## monoclinic zirconium dioxide (P2₁/c, no. 14), Cl-for-O substitution neighboring a Sc-for-Zr substitution, charge -1, spin 1/2, on the O site with 3 Zr at a mean 2.09 Å, about C1 symmetry, nucleus: Zr with 7 O at 2.05 to 2.30 Å, 5.6 Å from the atom with the most spin
DD-PBE0 on HSE06 geometries results
net spin on the atom (in its Voronoi cell): 0.006 electrons

## gallium arsenide, B-for-Ga substitution neighboring the Ga vacancy, charge 0, spin 3/2, about Cs symmetry, nucleus: As with 4 Ga at 2.45 to 2.47 Å, 7.27 Å from the atom with the most spin, mean of 2 alike
r²SCAN on HSE06 geometries results
remark: the ground state is unsure
net spin on the atom (in its Voronoi cell): 0.043 electrons

## rutile tin dioxide, Sb-for-Sn substitution neighboring the Sn vacancy, charge -2, spin 1/2, about C1 symmetry, nucleus: Sn with 6 O at 2.02 to 2.08 Å, 2.06 Å from the atom with the most spin
PBEsol on HSE06 geometries results
remark: not fully relaxed
net spin on the atom (in its Voronoi cell): -0.006 electrons

## 4H-SiC (P63mc), Cl on C's site next to Ti on Si's site, 4H polytype, charge +2, spin 1/2, on the quasi-cubic site of C and the quasi-cubic site of Si, about Cs symmetry, nucleus: C with 3 Si at 1.82 to 1.85 Å and 1 Ti at 2.03 Å, 2.03 Å from the atom with the most spin, mean of 2 alike
r²SCAN on HSE06 geometries results
net spin on the atom (in its Voronoi cell): 0.029 electrons

## m-hafnia, S-for-O substitution neighboring a Si-for-Hf substitution, charge -1, spin 1/2, on the O site with 4 Hf at a mean 2.20 Å, about C1 symmetry, nucleus: Si with 3 O at 1.66 to 1.70 Å and 1 S at 2.26 Å, part of the defect and with the most spin
PBEsol on HSE06 geometries results
remark: this charge is never the stable one
net spin on the atom (in its Voronoi cell): 0.325 electrons

## bixbyite yttria, N-for-O substitution neighboring the O vacancy, charge +2, spin 1/2, about C1 symmetry, nucleus: Y with 5 O at 2.22 to 2.34 Å and 1 N at 2.39 Å, 2.39 Å from the atom with the most spin
DD-PBE0 on HSE06 geometries results
net spin on the atom (in its Voronoi cell): -0.002 electrons

## gallium phosphide, W-for-Ga substitution, charge +1, spin 1, about Td symmetry, nucleus: W with 4 P at 2.36 Å, part of the defect and with the most spin
PBEsol on HSE06 geometries results
net spin on the atom (in its Voronoi cell): 1.260 electrons

## silicon, Au on a lattice site neighboring Ga on a lattice site, charge 0, spin 1, about C3v symmetry, nucleus: Si with 4 Si at 2.36 to 2.37 Å, 5.82 Å from the atom with the most spin, mean of 3 alike
r²SCAN on HSE06 geometries results
remark: the ground state is unsure
net spin on the atom (in its Voronoi cell): 0.020 electrons

## hexagonal La2O3 (P-3m1), N on O's site next to N on O's site, charge -1, spin 1/2, on the O site with 6 La at a mean 2.73 Å and the O site with 4 La at a mean 2.39 Å, about Cs symmetry, nucleus: La with 6 O at 2.37 to 2.86 Å and 1 N at 2.39 Å, 5.08 Å from the atom with the most spin
DD-PBE0 on HSE06 geometries results
remark: this charge is never the stable one
net spin on the atom (in its Voronoi cell): 0.003 electrons

## α-quartz SiO2 (P3221), S on O's site next to interstitial Cu, charge 0, spin 1/2, about C1 symmetry, nucleus: Cu with 2 O at 2.15 to 2.22 Å, 1 S at 2.22 Å and 1 Si at 2.26 Å, part of the defect and with the most spin
r²SCAN on HSE06 geometries results
remark: this charge is never the stable one
net spin on the atom (in its Voronoi cell): 0.322 electrons

## germanium, C on a lattice site neighboring N on a lattice site, at the measured lattice, charge -2, spin 1/2, about C1 symmetry, nucleus: Ge with 3 Ge at 2.49 to 2.54 Å, 3.22 Å from the atom with the most spin
PBEsol on HSE06 geometries results
remark: probably depends on the cell's size
net spin on the atom (in its Voronoi cell): 0.102 electrons

## beta-silicon nitride (P6₃/m, no. 176), Ge-for-Si substitution neighboring a Mg-for-Si substitution, charge -1, spin 1/2, about Cs symmetry, nucleus: Si with 4 N at 1.72 to 1.74 Å, 3.41 Å from the atom with the most spin, mean of 2 alike
PBEsol on HSE06 geometries results
net spin on the atom (in its Voronoi cell): 0.001 electrons